{"compound": "anatase polymorph of TiO2 with 1 Al and 1 P incorporated substitutionally at Ti sites for every 8 formula units", "system": "lowest-energy configuration in the search, zero-stress geometry, symmetry P1, a ≤ b along the parent anatase axes, single-domain crystal at constant strain, 0 K", "method": "DFT (LDA)", "remark": "the same calculation in r2SCAN+rVV10 missed its lab check", "average static permittivity ⟨εs⟩": 28.0, "static dielectric constant along a": 29.7, "static κ along the b axis": 35.7, "c-axis static κ": 18.6}
{"compound": "Pca2₁ Hf0.5Zr0.5O2 with 6.25% Si on the cation sites", "system": "fully relaxed, single Hf15Zr15Si2O64 SQS", "method": "hybrid DFT (HSE06)", "remark": "the polar phase is strongly distorted; the cell is held, and may deform if free", "εr^S (static, mean)": 25.2, "κ along the long axis a (static, fixed strain)": 19.0, "ε22^S (static)": 27.2, "static relative permittivity εr along the polar c-axis at constant strain": 29.4}
{"compound": "polar orthorhombic (Pca21) ZrO2 with Ga on 6.25% of the cation sites and compensating vacancies on 1.56% of the O sites", "system": "(111) film at -1% biaxial strain, one quasi-random Zr30Ga2O63 cell", "method": "DFT (r2SCAN)", "remark": "not checked against measurements; the polar phase is strongly distorted", "εr^S (static, mean)": 31.8, "κ along the surface normal of the film (static, fixed strain)": 30.3, "ε∞ (mean)": 4.94, "κ along the long axis a (static, fixed strain)": 20.6, "ε22^S (static)": 31.8, "static relative permittivity εr along the polar c-axis at constant strain": 43.0}
{"compound": "P42/nmc-phase ZrO2 whose cation sites are 6.25% Gd and whose O sites are 1.56% vacant, the vacancies compensating the dopant", "system": "polar-phase (111) in-plane lattice, ε∥ = +3%, this phase in its lowest-energy epitaxial orientation, single quasirandom Zr30Gd2O63 supercell", "method": "DFT (LDA)", "remark": "the same calculation in r2SCAN+rVV10 missed its lab check; the tetragonal cell is distorted, and is tetragonal only on average", "εr^S (static, mean)": 41.4, "out-of-plane static dielectric constant (constant strain, fourfold axis ~55° from the surface normal)": 24.7, "smallest principal component of the clamped static dielectric tensor": 21.9, "intermediate principal static dielectric constant at constant strain": 36.6, "ε_max^S (static, largest principal value)": 65.7}
{"compound": "rutile-phase TiO2 containing 1 Y and 1 Sb in place of Ti atoms per 8 formula units", "system": "lowest arrangement found, stress-free, space group C2/m, the ideal rutile cell's axes a ≤ b, single domain at 0 K and fixed strain", "method": "r2SCAN+rVV10 with PBEsol's Born charges and ε∞", "remark": "this method missed its lab check; functionals disagree on whether it's polar; undoped rutile TiO2 comes out much too soft", "average static permittivity ⟨εs⟩": 105, "static dielectric constant along a": 83.4, "static κ along the b axis": 83.4, "c-axis static κ": 147}
{"compound": "HfO2 with the tetragonal P42/nmc structure", "system": "epitaxially strained to the (001) plane of the polar phase at +1% biaxial strain, in its own lowest-energy orientation", "method": "DFT (PBEsol)", "remark": "the same calculation in r2SCAN+rVV10 missed its lab check; linear only in small fields; functionals disagree widely", "εr^S (static, mean)": 199.3, "zero-frequency out-of-plane permittivity, strain-clamped, with in-plane fourfold axis": 263.0, "smallest principal component of the clamped static dielectric tensor": 17.4, "intermediate principal static dielectric constant at constant strain": 262.9, "ε_max^S (static, largest principal value)": 317.6}
{"compound": "P42/nmc tetragonal HfO2 containing 6.25% tin on the metal sites", "system": "polar-phase (001) in-plane lattice, ε∥ = -2%, this phase in its lowest-energy epitaxial orientation, single quasirandom Hf30Sn2O64 supercell", "method": "DFT (r2SCAN)", "remark": "the same calculation in r2SCAN+rVV10 missed its lab check; the tetragonal cell is distorted, and is tetragonal only on average", "εr^S (static, mean)": 32.1, "static ε33^S/ε0 (axis 3 along both the film normal and the fourfold axis)": 17.0, "smallest principal component of the clamped static dielectric tensor": 17.0, "intermediate principal static dielectric constant at constant strain": 33.0, "ε_max^S (static, largest principal value)": 46.4}
{"compound": "polar orthorhombic (Pca21) HfO2 with Gd on 12.5% of the cation sites and compensating vacancies on 3.12% of the O sites", "system": "fully relaxed, single Hf28Gd4O62 SQS", "method": "DFT (PBEsol)", "εr^S (static, mean)": 23.7, "κ along the long axis a (static, fixed strain)": 20.6, "ε22^S (static)": 24.1, "static relative permittivity εr along the polar c-axis at constant strain": 26.3}
{"compound": "gallium–scandium co-doped tetragonal ZrO2 (P42/nmc), on 6.25% and 6.25% of cation sites respectively, with 3.12% of O sites vacant as compensation", "system": "fully relaxed, single Zr28Ga2Sc2O62 SQS", "method": "DFT (PBEsol)", "remark": "the same calculation in r2SCAN+rVV10 missed its lab check", "εr^S (static, mean)": 32.4, "smallest principal component of the clamped static dielectric tensor": 29.0, "intermediate principal static dielectric constant at constant strain": 33.2, "ε_max^S (static, largest principal value)": 35.0}
{"compound": "La-doped monoclinic Hf0.5Zr0.5O2 (P21/c) with La on 6.25% of cation sites and charge-compensating vacancies on 1.56% of O sites", "system": "fully relaxed, single Hf15Zr15La2O63 SQS", "method": "DFT (LDA)", "εr^S (static, mean)": 19.1, "smallest principal component of the clamped static dielectric tensor": 15.8, "intermediate principal static dielectric constant at constant strain": 20.0, "ε_max^S (static, largest principal value)": 21.5}
{"compound": "polar orthorhombic (Pca21) ZrO2 with Ba on 3.12% of the cation sites and compensating vacancies on 1.56% of the O sites", "system": "(111) epitaxial film, +2% biaxial strain, alloy modeled by one Zr31BaO63 SQS", "method": "DFT (r2SCAN)", "remark": "not checked against measurements", "εr^S (static, mean)": 29.1, "κ along the surface normal of the film (static, fixed strain)": 27.6, "ε∞ (mean)": 4.98, "κ along the long axis a (static, fixed strain)": 23.5, "ε22^S (static)": 31.0, "static relative permittivity εr along the polar c-axis at constant strain": 32.8}
{"compound": "Hf0.5Zr0.5O2:Gd,Nb (12.5 and 12.5 cat%, respectively) in the monoclinic P21/c phase", "system": "fully relaxed, single Hf12Zr12Gd4Nb4O64 SQS", "method": "DFT (r2SCAN)", "εr^S (static, mean)": 21.0, "smallest principal component of the clamped static dielectric tensor": 16.8, "intermediate principal static dielectric constant at constant strain": 22.0, "ε_max^S (static, largest principal value)": 24.2}
{"compound": "monoclinic (P21/c) ZrO2 with Ge on 6.25% of the cation sites", "system": "clamped to the polar phase's (111) plane at -2% biaxial strain, in its own lowest orientation, one quasi-random Zr30Ge2O64 cell", "method": "DFT (PBEsol)", "remark": "not checked against measurements; the monoclinic phase is strongly distorted", "εr^S (static, mean)": 22.6, "εzz(0) at fixed strain, z along the film normal, long axis ≈55° and twofold axis ≈55° from z, z within its acute angle": 21.0, "ε∞ (mean)": 5.26, "smallest principal component of the clamped static dielectric tensor": 17.1, "intermediate principal static dielectric constant at constant strain": 22.3, "ε_max^S (static, largest principal value)": 28.2}
{"compound": "perovskite (CaTiO3)_8 cell with 1 H inserted interstitially and Y occupying 1 of the Ti positions", "system": "minimum-energy configuration among those sampled, fully optimized, P1 symmetry, a ≤ b ≤ c in pseudocubic notation, monodomain, clamped-cell response at 0 K", "method": "DFT (LDA)", "remark": "the same calculation in r2SCAN+rVV10 missed its lab check; a very soft mode makes the permittivity uncertain along one axis; the cell is polar, so this may be a frozen ferroelectric's response; r2SCAN+rVV10 overestimates undoped CaTiO3's permittivity", "average static permittivity ⟨εs⟩": 105, "static dielectric constant along a": 78.7, "static κ along the b axis": 186, "c-axis static κ": 49.3}
{"compound": "polar orthorhombic (Pca21) Hf0.5Zr0.5O2 with Lu on 6.25% of the cation sites and compensating vacancies on 1.56% of the O sites", "system": "(001) epitaxial film, -2% biaxial strain, alloy modeled by one Hf15Zr15Lu2O63 SQS", "method": "DFT (LDA)", "remark": "not checked against measurements", "εr^S (static, mean)": 21.5, "κ along the surface normal of the film (static, fixed strain)": 23.6, "ε∞ (mean)": 5.27, "κ along the long axis a (static, fixed strain)": 18.6, "ε22^S (static)": 22.4, "static relative permittivity εr along the polar c-axis at constant strain": 23.6}
{"compound": "Y-doped monoclinic Hf0.25Zr0.75O2 (P21/c) with Y on 12.5% of cation sites and charge-compensating vacancies on 3.12% of O sites", "system": "fully relaxed, single Zr21Hf7Y4O62 SQS", "method": "DFT (PBEsol)", "εr^S (static, mean)": 19.6, "smallest principal component of the clamped static dielectric tensor": 16.9, "intermediate principal static dielectric constant at constant strain": 20.0, "ε_max^S (static, largest principal value)": 21.8}
{"compound": "Be-doped monoclinic ZrO2 (P21/c) with Be on 3.12% of cation sites and charge-compensating vacancies on 1.56% of O sites", "system": "polar-phase (111) in-plane lattice, ε∥ = +2%, this phase in its lowest-energy epitaxial orientation, single quasirandom Zr31BeO63 supercell", "method": "DFT (r2SCAN)", "remark": "not checked against measurements", "εr^S (static, mean)": 21.7, "static relative permittivity perpendicular to the film plane, strain held fixed, long axis inclined about 55° and twofold axis about 55° to the normal, the normal within the obtuse monoclinic angle": 21.7, "ε∞ (mean)": 4.93, "smallest principal component of the clamped static dielectric tensor": 19.0, "intermediate principal static dielectric constant at constant strain": 22.4, "ε_max^S (static, largest principal value)": 23.6}
{"compound": "Ti-doped m-HfO2 (P21/c), 12.5 cat% Ti", "system": "polar-phase (111) in-plane lattice, ε∥ = +2%, this phase in its lowest-energy epitaxial orientation, single quasirandom Hf28Ti4O64 supercell", "method": "DFT (PBEsol)", "remark": "not checked against measurements", "εr^S (static, mean)": 22.3, "static relative permittivity perpendicular to the film plane, strain held fixed, long axis inclined about 55° and twofold axis about 55° to the normal, the normal within the obtuse monoclinic angle": 23.7, "ε∞ (mean)": 5.42, "smallest principal component of the clamped static dielectric tensor": 17.1, "intermediate principal static dielectric constant at constant strain": 24.6, "ε_max^S (static, largest principal value)": 25.1}
{"compound": "P42/nmc-phase HfO2 whose cation sites are 18.8% Yb and whose O sites are 4.69% vacant, the vacancies compensating the dopant", "system": "fully relaxed, single Hf26Yb6O61 SQS", "method": "DFT (r2SCAN)", "remark": "the same calculation in r2SCAN+rVV10 missed its lab check; the tetragonal cell is distorted, and is tetragonal only on average; nearer to cubic than to tetragonal", "εr^S (static, mean)": 28.5, "smallest principal component of the clamped static dielectric tensor": 23.8, "intermediate principal static dielectric constant at constant strain": 28.8, "ε_max^S (static, largest principal value)": 33.0}
{"compound": "P42/nmc tetragonal HfO2 containing 12.5% tin on the metal sites", "system": "fully relaxed, single Hf28Sn4O64 SQS", "method": "DFT (r2SCAN)", "remark": "the same calculation in r2SCAN+rVV10 missed its lab check; the tetragonal cell is distorted, and is tetragonal only on average", "εr^S (static, mean)": 41.8, "smallest principal component of the clamped static dielectric tensor": 17.0, "intermediate principal static dielectric constant at constant strain": 46.4, "ε_max^S (static, largest principal value)": 62.1}
{"compound": "Ti-doped m-ZrO2 (P21/c), 12.5 cat% Ti", "system": "polar-phase (001) in-plane lattice, ε∥ = +2%, this phase in its lowest-energy epitaxial orientation, single quasirandom Zr28Ti4O64 supercell", "method": "r2SCAN+rVV10", "remark": "not checked against measurements", "εr^S (static, mean)": 22.1, "out-of-plane static dielectric constant at constant strain, long and twofold axes lying in the film plane": 25.8, "ε∞ (mean)": 5.07, "smallest principal component of the clamped static dielectric tensor": 17.4, "intermediate principal static dielectric constant at constant strain": 22.8, "ε_max^S (static, largest principal value)": 26.0}
{"compound": "tetragonal (P42/nmc) HfO2 with Co on 9.38% of the cation sites and compensating vacancies on 4.69% of the O sites", "system": "stress-free, one quasi-random Hf29Co3O61 cell", "method": "DFT (PBEsol)", "remark": "the same calculation in r2SCAN+rVV10 missed its lab check; the tetragonal cell is distorted, and is tetragonal only on average; the gap is narrow, which makes responses unsure", "εr^S (static, mean)": 25.4, "smallest principal component of the clamped static dielectric tensor": 22.5, "intermediate principal static dielectric constant at constant strain": 25.8, "ε_max^S (static, largest principal value)": 28.0}
{"compound": "ZrO2:Ga,Nb (3.12 and 3.12 cat%, respectively) in the monoclinic P21/c phase", "system": "fully relaxed, single Zr30GaNbO64 SQS", "method": "DFT (LDA)", "εr^S (static, mean)": 20.0, "smallest principal component of the clamped static dielectric tensor": 16.3, "intermediate principal static dielectric constant at constant strain": 20.8, "ε_max^S (static, largest principal value)": 22.8}
{"compound": "rutile-structured TiO2", "system": "monodomain P42/mnm phase under (001) epitaxial strain of 0%, referred to ideal rutile axes a ≤ b, fixed-strain response at 0 K", "method": "r2SCAN+rVV10 with PBEsol's Born charges and ε∞", "remark": "this method missed its lab check; functionals disagree over twofold along one direction; undoped rutile TiO2 comes out much too soft", "average static permittivity ⟨εs⟩": 326, "out-of-plane static dielectric constant": 441, "static dielectric constant along a": 268, "static κ along the b axis": 268, "c-axis static κ": 441}